DFT results

Q: What does transition-state theory with Eckart tunneling on ωB97M-V//ωB97X-D3(BJ) give for the gas-phase reaction HfI4 + SiH(OSiH3)3 → Hf(Si(OSiH3)3)I3 + HI (second reactant: a molecular model of a hydride; surface modeled: silica) (remark: not checked against measurements; another of the model's groups binds in the highest saddle, which may lie too low)?
A: The log10(k∞/cm³ molecule⁻¹ s⁻¹) at 100 °C is -40.7, the log10(k∞/cm³ molecule⁻¹ s⁻¹) at 200 °C is -35.4, the log10(k∞/cm³ molecule⁻¹ s⁻¹) at 300 °C is -31.8 and the log10(k∞/cm³ molecule⁻¹ s⁻¹) at 400 °C is -29.3.

Task: estimate the transition-state theory with Eckart tunneling on r2SCAN-D4//ωB97X-D3(BJ) result for the gas-phase reaction C6H5NH2 + Si(NH2)(OSiH3)3 → NH3 + Si(OSiH3)3(NHC6H5) (second reactant: a molecular model of an amino group on oxide; surface modeled: silicon oxynitride) (remark: not checked against measurements).
Answer: log10(k∞/cm³ molecule⁻¹ s⁻¹) at 100 °C -32.5, log10(k∞/cm³ molecule⁻¹ s⁻¹) at 200 °C -29.5, log10(k∞/cm³ molecule⁻¹ s⁻¹) at 300 °C -27.5 and log10(k∞/cm³ molecule⁻¹ s⁻¹) at 400 °C -26.1

Q: What does transition-state theory with Eckart tunneling on ωB97M-V//ωB97X-D3(BJ) give for the gas-phase reaction Ru(C2H5)Cp(CO) + Si(OH)(OSiH3)3 → RuH(OSi(OSiH3)3)(C2H5)Cp(CO) (second reactant: a molecular model of a lone silanol; surface modeled: silica) (remark: not checked against measurements)?
A: The log10(k∞/cm³ molecule⁻¹ s⁻¹) at 100 °C is -26.7, the log10(k∞/cm³ molecule⁻¹ s⁻¹) at 200 °C is -24.8, the log10(k∞/cm³ molecule⁻¹ s⁻¹) at 300 °C is -23.5 and the log10(k∞/cm³ molecule⁻¹ s⁻¹) at 400 °C is -22.6.

Task: estimate the transition-state theory with Eckart tunneling on PBE0-D3(BJ)//ωB97X-D3(BJ) result for the gas-phase protolysis MoO2F2 + HI → MoO2FI + HF (remark: the same calculation in ωB97M-V missed its lab check on rates).
Answer: log10(k∞/cm³ molecule⁻¹ s⁻¹) at 100 °C -19.4, log10(k∞/cm³ molecule⁻¹ s⁻¹) at 200 °C -18.1, log10(k∞/cm³ molecule⁻¹ s⁻¹) at 300 °C -17.2 and log10(k∞/cm³ molecule⁻¹ s⁻¹) at 400 °C -16.6

Q: What does transition-state theory with Eckart tunneling on PBE0-D3(BJ)//ωB97X-D3(BJ) give for the gas-phase protolysis MoO2Cl2 + HCOOH → MoO2(HCOO)Cl + HCl (remark: the same calculation in ωB97M-V missed its lab check on rates)?
A: The log10(k∞/cm³ molecule⁻¹ s⁻¹) at 100 °C is -18.5, the log10(k∞/cm³ molecule⁻¹ s⁻¹) at 200 °C is -17.7, the log10(k∞/cm³ molecule⁻¹ s⁻¹) at 300 °C is -17.1 and the log10(k∞/cm³ molecule⁻¹ s⁻¹) at 400 °C is -16.7.

Q: What does transition-state theory with Eckart tunneling on PBE0-D3(BJ)//ωB97X-D3(BJ) give for the gas-phase reaction Si(CH3)3(OCH3) + SiF(OH)(OSiH3)2 → Si(CH3)3(OSiF(OSiH3)2) + CH3OH (second reactant: a molecular model of a silanol beside a fluoride; surface modeled: silica) (remark: not checked against measurements)?
A: The log10(k∞/cm³ molecule⁻¹ s⁻¹) at 100 °C is -30.1, the log10(k∞/cm³ molecule⁻¹ s⁻¹) at 200 °C is -27.4, the log10(k∞/cm³ molecule⁻¹ s⁻¹) at 300 °C is -25.7 and the log10(k∞/cm³ molecule⁻¹ s⁻¹) at 400 °C is -24.5.

Q: What does transition-state theory with Eckart tunneling on CCSD(T)//ωB97X-D3(BJ) give for the gas-phase abstraction SiF4 + H → SiF3 + HF (remark: this method's rates of abstraction were about tenfold off measurements)?
A: The log10(k∞/cm³ molecule⁻¹ s⁻¹) at 100 °C is -37.4, the log10(k∞/cm³ molecule⁻¹ s⁻¹) at 200 °C is -31.5, the log10(k∞/cm³ molecule⁻¹ s⁻¹) at 300 °C is -27.7 and the log10(k∞/cm³ molecule⁻¹ s⁻¹) at 400 °C is -24.9.

Task: estimate the transition-state theory with Eckart tunneling on PW6B95-D3(BJ)//ωB97X-D3(BJ) result for the gas-phase reaction MoOCl4 + Si(NH2)(OSiH3)3 → MoO(NHSi(OSiH3)3)Cl3 + HCl (second reactant: a molecular model of an amino group on oxide; surface modeled: silicon oxynitride) (remark: not checked against measurements).
Answer: log10(k∞/cm³ molecule⁻¹ s⁻¹) at 100 °C -19.4, log10(k∞/cm³ molecule⁻¹ s⁻¹) at 200 °C -18.9, log10(k∞/cm³ molecule⁻¹ s⁻¹) at 300 °C -18.6 and log10(k∞/cm³ molecule⁻¹ s⁻¹) at 400 °C -18.3

Q: What does transition-state theory with Eckart tunneling on CCSD(T)//ωB97X-D3(BJ) give for the gas-phase silylation reaction TiBr4 + SiH4 → Ti(SiH3)Br3 + HBr (remark: not checked against measurements; its basis overbinds saddles with such heavy atoms, so the barrier is probably too low)?
A: The log10(k∞/cm³ molecule⁻¹ s⁻¹) at 100 °C is -40.2, the log10(k∞/cm³ molecule⁻¹ s⁻¹) at 200 °C is -34.2, the log10(k∞/cm³ molecule⁻¹ s⁻¹) at 300 °C is -30.2 and the log10(k∞/cm³ molecule⁻¹ s⁻¹) at 400 °C is -27.4.

Q: What does transition-state theory with Eckart tunneling on CCSD(T)//ωB97X-D3(BJ) give for the gas-phase ligand exchange SnCl4 + SiH2I2 → SnCl3I + SiH2ClI (remark: not checked against measurements; its basis overbinds saddles with such heavy atoms, so the barrier is probably too low)?
A: The log10(k∞/cm³ molecule⁻¹ s⁻¹) at 100 °C is -29.3, the log10(k∞/cm³ molecule⁻¹ s⁻¹) at 200 °C is -26.3, the log10(k∞/cm³ molecule⁻¹ s⁻¹) at 300 °C is -24.3 and the log10(k∞/cm³ molecule⁻¹ s⁻¹) at 400 °C is -22.8.

Task: estimate the transition-state theory with Eckart tunneling on PBE0-D3(BJ)//ωB97X-D3(BJ) result for the gas-phase ligand exchange NiCp2 + Al(CH3)3 → Ni(CH3)Cp + Al(CH3)2Cp (remark: not checked against measurements; one step's saddle wasn't found in DFT).
Answer: log10(k∞/cm³ molecule⁻¹ s⁻¹) at 100 °C -22.1, log10(k∞/cm³ molecule⁻¹ s⁻¹) at 200 °C -19.1, log10(k∞/cm³ molecule⁻¹ s⁻¹) at 300 °C -17.7 and log10(k∞/cm³ molecule⁻¹ s⁻¹) at 400 °C -17.1

Q: What does transition-state theory with Eckart tunneling on ωB97M-V//ωB97X-D3(BJ) give for the gas-phase reaction MoOCl4 + SiF(OSiH3)3 → MoOCl3F + SiCl(OSiH3)3 (second reactant: a molecular model of a fluoride; surface modeled: silica) (remark: not checked against measurements)?
A: The log10(k∞/cm³ molecule⁻¹ s⁻¹) at 100 °C is -27.7, the log10(k∞/cm³ molecule⁻¹ s⁻¹) at 200 °C is -25.2, the log10(k∞/cm³ molecule⁻¹ s⁻¹) at 300 °C is -23.6 and the log10(k∞/cm³ molecule⁻¹ s⁻¹) at 400 °C is -22.4.

Task: estimate the transition-state theory with Eckart tunneling on PW6B95-D3(BJ)//ωB97X-D3(BJ) result for the protonolysis reaction MoF5(g) + HCl(g) → MoClF4(g) + HF(g) (remark: the same calculation in ωB97M-V missed its lab check on rates).
Answer: log10(k∞/cm³ molecule⁻¹ s⁻¹) at 100 °C -14.6, log10(k∞/cm³ molecule⁻¹ s⁻¹) at 200 °C -14.4, log10(k∞/cm³ molecule⁻¹ s⁻¹) at 300 °C -14.2 and log10(k∞/cm³ molecule⁻¹ s⁻¹) at 400 °C -14.0

Q: What does transition-state theory with Eckart tunneling on PBE0-D3(BJ)//ωB97X-D3(BJ) give for the gas-phase oxidative addition CuCl + HCl → CuHCl2 (remark: the same calculation in ωB97M-V missed its lab check on rates; needs a change of spin, so may be far slower; may be far slower at low pressure; a path in another spin may be far faster)?
A: The log₁₀ k∞ at 100 °C (triplet PES, k∞ in cm³ molec⁻¹ s⁻¹) is -41.5, the log₁₀ k∞ at 200 °C (triplet PES, k∞ in cm³ molec⁻¹ s⁻¹) is -35.1, the log₁₀ k∞ at 300 °C (triplet PES, k∞ in cm³ molec⁻¹ s⁻¹) is -30.9 and the log₁₀ k∞ at 400 °C (triplet PES, k∞ in cm³ molec⁻¹ s⁻¹) is -27.9.

Task: estimate the transition-state theory with Eckart tunneling on r2SCAN-D4//ωB97X-D3(BJ) result for the vapor-phase conversion of MoOCl3 and CO to MoCl3 and CO2 via oxygen transfer (remark: the same calculation in ωB97M-V missed its lab check on rates; needs a change of spin, so may be far slower).
Answer: log10 reaction rate constant at 100 °C in the infinite-pressure limit (spin-doublet route, k in cm³ molecule⁻¹ s⁻¹) -28.1, log10 reaction rate constant at 200 °C in the infinite-pressure limit (spin-doublet route, k in cm³ molecule⁻¹ s⁻¹) -25.2, log10 reaction rate constant at 300 °C in the infinite-pressure limit (spin-doublet route, k in cm³ molecule⁻¹ s⁻¹) -23.3 and log10 reaction rate constant at 400 °C in the infinite-pressure limit (spin-doublet route, k in cm³ molecule⁻¹ s⁻¹) -21.9

Task: estimate the transition-state theory with Eckart tunneling on CCSD(T)//ωB97X-D3(BJ) result for the vapor-phase conversion of RhCl(CO) and N2O to RhOCl(CO) and N2 via oxygen transfer (remark: the same calculation in ωB97M-V missed its lab check on rates; its basis overbinds saddles with such heavy atoms, so the barrier is probably too low).
Answer: log10(k∞/cm³ molecule⁻¹ s⁻¹) at 100 °C -25.0, log10(k∞/cm³ molecule⁻¹ s⁻¹) at 200 °C -22.3, log10(k∞/cm³ molecule⁻¹ s⁻¹) at 300 °C -20.6 and log10(k∞/cm³ molecule⁻¹ s⁻¹) at 400 °C -19.3